{"compound": "beta-trisilicon tetranitride", "space_group": "P6_3/m", "system": "(V_N + Al_Si) complex, charge -1, spin 1/2, on the N site with 3 Si at a mean 1.73 Å, about Cs symmetry, nucleus: N with 3 Si at 1.73 to 1.76 Å, 3.6 Å from the atom with the most spin, mean of 2 alike", "method": "DD-PBE0 on HSE06 geometries", "isotropic ¹⁴N hyperfine coupling a [MHz]": 8.72, "axial ¹⁴N hyperfine coupling b (A∥ = a + 2b) [MHz]": 0.81, "quadrupole coupling eQVzz/h of ¹⁴N [MHz]": -2.36, "net spin on the atom (in its Voronoi cell) [electrons]": 0.015}
{"compound": "Si2N2O (disilicon dinitride oxide)", "space_group": "Cmc2_1", "system": "(V_Si + F_O) complex, charge -1, spin 1, about C1 symmetry, nucleus: N with 2 Si at 1.64 to 1.65 Å, 3.1 Å from the atom with the most spin", "method": "hybrid DFT (HSE06)", "isotropic ¹⁴N hyperfine coupling a [MHz]": 23.1, "axial ¹⁴N hyperfine coupling b (A∥ = a + 2b) [MHz]": 3.70, "quadrupole coupling eQVzz/h of ¹⁴N [MHz]": -1.83, "field-gradient asymmetry η": 0.31, "net spin on the atom (in its Voronoi cell) [electrons]": 0.162, "net s spin on the atom (in its PAW sphere) [electrons]": 0.018}